First-principles data

At the r2SCAN ΔSCF on r2SCAN+rVV10 geometries level, a surface Al atom (bonded to 3 O and H; 0.4 Å above the adsorbate-free surface's top heavy atom) beside intact adsorbed SiH3Cl on clean (0001) face of Al2O3 in the alpha phase (θ = 0.73 nm⁻²) (remark: its lab check passed, but had no case like this; partly dissociated, with a bond stretched by over 18%; at best metastable, as a reacted form is lower; a bond of the surface opens) shows a core-level Al 2p3/2 binding-energy shift (relative to the substrate's own line) of 0.38 eV, an initial-state part of the Al 2p3/2 shift (relative to the substrate's own line) of 0.13 eV and a final-state (screening) part of the Al 2p3/2 shift (relative to the substrate's own line) of 0.25 eV.